DFT results

* α-AlPO4: PBEsol (remark: doubtful) harmonic mean of the directional hole effective masses 3.735 m_0
* Al2NP in P-6m2: r2SCAN+rVV10 (remark: doubtful) harmonic mean of the directional hole effective masses 1.195 m_0
* WSnS4 in #187: LAK (remark: doubtful: the gap is so narrow that the bands may be inverted) harmonic mean of the directional hole effective masses 0.757 m_0
* ordered Li3P0.5As0.5 in #187, +3% (10-10) biaxial strain: optB86b-vdW harmonic mean of the directional hole effective masses 0.483 m_0, strain energy 7.076 meV atom⁻¹, ⟨σ∥⟩ (tension positive) 2.544 GPa
* B3NP2 in #44, +1% (100) biaxial strain: GFN1-xTB (tight binding) harmonic mean of the directional hole effective masses 0.323 m_0, strain energy 3.256 meV atom⁻¹, ⟨σ∥⟩ (tension positive) 5.261 GPa
* YSnSbTe4, sheet: PBE harmonic mean of the directional hole effective masses 0.219 m_0
* ordered In0.25Ga0.75Te0.25Se0.75 in #156, [1-100], [11-20] shear strain component = +3.6%: PBE+D3(BJ) (remark: doubtful: the gap is so narrow that the bands may be inverted) harmonic mean of the directional hole effective masses 0.104 m_0
* ZrSiC2 in #186, -1.5% [0001] uniaxial strain: r²SCAN harmonic mean of the directional hole effective masses 0.768 m_0, strain energy 2.996 meV atom⁻¹, stress along the uniaxial loading direction (positive for tension) -4.798 GPa
* Ti2LaLiO6 in #121, at 4.5 GPa: PBE (remark: doubtful) harmonic mean of the directional hole effective masses 2.475 m_0
* Li2TaNbO6 in R3, -1% biaxial strain in the (0001) plane: PBEsol harmonic mean of the directional hole effective masses 1.971 m_0, strain energy 1.791 meV atom⁻¹, ⟨σ∥⟩ (tension positive) -2.362 GPa
* Si2GeO6 in #5, -1.5% (001) biaxial strain: PBE (remark: doubtful) harmonic mean of the directional hole effective masses 3.702 m_0
* Ba3B2As4 in #19: r²SCAN harmonic mean of the directional hole effective masses 1.690 m_0